Calculated properties

At the r2SCAN+U level, the (010) surface of orthorhombic CaVO3 (Pnma) (on: cation) (remark: with the H2O split) shows an adsorption energy for H2O bound to a cationic metal or metalloid centre of -2.16 eV and a ΔΔE_ads(H2O − NH3) at a metal/metalloid ion site of -1.61 eV. At the r2SCAN+U level, the (01-18) surface plane of Ba2MnTiO6 (R-3m, No. 166) shows an adsorption energy for H2O bound to a cationic metal or metalloid centre of -0.78 eV, an adsorption energy for NH3 bound to a cationic metal or metalloid centre of -0.66 eV and a ΔΔE_ads(H2O − NH3) at a metal/metalloid ion site of -0.12 eV.